1. two-atom system of uncharged Zr and Te in free space, lowest electronic state found, relative to the separate atoms: scalar-relativistic CCSD(T) (remark: not checked against measurements) two-body interaction energy at 0.4 Å separation 5645.9 eV, two-body interaction energy at 0.45 Å separation 4037.7 eV, two-body interaction energy at 0.5 Å separation 2998.6 eV, two-body interaction energy at 0.6 Å separation 1736.7 eV, two-body interaction energy at 0.7 Å separation 1023.1 eV, two-body interaction energy at 0.8 Å separation 612.6 eV
2. two-atom system of uncharged P and Te in free space, lowest electronic state found, relative to the separate atoms: scalar-relativistic CCSD(T) (remark: not checked against measurements) two-body interaction energy at 1 Å separation 134.7 eV, two-body interaction energy at 1.1 Å separation 91.25 eV, two-body interaction energy at 1.2 Å separation 62.10 eV, two-body interaction energy at 1.3 Å separation 41.63 eV, two-body interaction energy at 1.4 Å separation 27.00 eV, two-body interaction energy at 1.5 Å separation 16.62 eV
3. an isolated pair of neutral Rb and Cd atoms, lowest electronic state found, relative to the separate atoms: scalar-relativistic PBE0 (remark: not checked against measurements) two-body interaction energy at 2.2 Å separation 3.794 eV, two-body interaction energy at 2.4 Å separation 2.289 eV, two-body interaction energy at 2.6 Å separation 1.330 eV, two-body interaction energy at 2.8 Å separation 0.734 eV, two-body interaction energy at 3 Å separation 0.366 eV, two-body interaction energy at 3.25 Å separation 0.105 eV
4. two-atom system of uncharged F and Ge in free space, lowest electronic state found, relative to the separate atoms: scalar-relativistic ωB97M-V (remark: not checked against measurements) two-body interaction energy at 1 Å separation 36.55 eV, two-body interaction energy at 1.1 Å separation 18.21 eV, two-body interaction energy at 1.2 Å separation 7.497 eV, two-body interaction energy at 1.3 Å separation 1.334 eV, two-body interaction energy at 1.4 Å separation -2.132 eV, two-body interaction energy at 1.5 Å separation -3.998 eV